Simulation summary

the midpoint of the slip by 1/2[1-11] on (110) in a random bcc W0.5V0.5 alloy (without segregation) was studied in RPBE on r2SCAN geometries (remark: not checked against measurements), where its E_GSF equals 1219 mJ/m².
Within rev-vdW-DF2, SiH2Br2 adsorbed on Mo/Si-terminated tetragonal MoSi2(110) (remark: this method missed its lab check; a pose with a barely broken bond is lower; some starts fell apart, so it may be short-lived) is found to have an adsorption energy (negative values indicate binding) of -2.05 eV and a formation energy (gas-phase references: HBr, SiH4, H2) of -3.57 eV.
The initial uptake of Mo(CO)6 after the inhibitor hexafluoroacetylacetone (enol) (100 Pa; a full layer wherever it stays) on pristine W(110) compared with an amorphous Si3N4 surface carrying 4.3 NH2 and 4.3 NH groups per nm² (P_prec = 10 Pa) was studied in transition-state theory on rev-vdW-DF2//r2SCAN+rVV10 (no better than guessing on published processes) (remark: this method missed its lab check on sticking probabilities; first steps on ideal surfaces, not a film's selectivity; one patch of a glass that a learned potential made; the limits are for a further step that takes 1 s or no time; the slab has a lower form; this approach missed its lab check on selectivity; uptake on W(110) is rough), where its log10 uptake-rate ratio, W(110) over Si3N4, at 250 °C (lower bound) equals 6.5, its log10 uptake-rate ratio, W(110) over Si3N4, at 350 °C (lower bound) equals 5.1, its upper bound of log_10(r_W(110)/r_Si3N4), r = uptake rate, at 250 °C equals 8.1 and its upper bound of log_10(r_W(110)/r_Si3N4), r = uptake rate, at 350 °C equals 6.6.
Dimethylbis(methylcyclopentadienyl)hafnium adsorbed on a-SiO2 slab with 4.1 surface OH per nm² (A = 1.45 nm² per cell) was studied in r2SCAN+rVV10 (remark: one patch of a glass that a learned potential made; the slab has a lower form), where its difference in cell dipole moment, after minus before adsorption (positive if its positive end points outward) equals 0.32 e Å, its ΔE_ZPE of adsorption equals 0.03 eV and its harmonic-limit adsorption entropy at 250 °C, 1 bar equals -181 J/(mol K).
Within LAK, hexagonal SrPdAs in P63/mmc (r²SCAN geometry) is found to have an average Fermi velocity of 8.14 ×10⁵ m/s.
The reaction Ge2H6(g) → GeH3* + GeH3* (dissociative adsorption) at neighbouring atoms of two dimers in one row (bare Ge and bare Ge) on otherwise H-covered Si(001)-2×1 (2.36 nm² cell) was studied in transition-state theory on rev-vdW-DF2//r2SCAN+rVV10 (remark: r2SCAN+rVV10 missed its lab check on barriers), where its log k (base 10, s⁻¹) referenced to the adsorbed state, T = 800 °C equals 9.5 and its log k (base 10, s⁻¹) referenced to the adsorbed state, T = 1000 °C equals 9.9.
A Ga atom (bonded to 4 O; 3.68 Å from the defect) at interstitial H (charge -1; as a hydroxyl; nearest metals Ga at 2.4 Å, Ga at 2.7 Å, In at 2.7 Å, Ga at 2.9 Å and Ga at 3.6 Å) in amorphous In-Ga-O with In:Ga = 1:5 was studied in r2SCAN meta-GGA (remark: not checked against measurements; a learned potential made the glass; metals trap two of the electrons, and in HSE06 such forms are almost never as stable as charge +1; includes a lasting rearrangement of the glass; without the cell's charged background, about 0.2 eV higher per unit of positive charge; with the core hole its sign may differ), where its Ga 1s binding energy shift without final-state effects, relative to the Ga average in the defect-free film equals -0.44 eV and its change in the atom's initial-state Ga 1s binding energy on introducing the defect equals -0.12 eV.
gaseous RuF4 (name: ruthenium tetrafluoride) was studied in PBE0-D3(BJ)//ωB97X-D3(BJ) (remark: not checked against measurements; a ground state's spin is unsure), where its adiabatic IE equals 11.61 eV.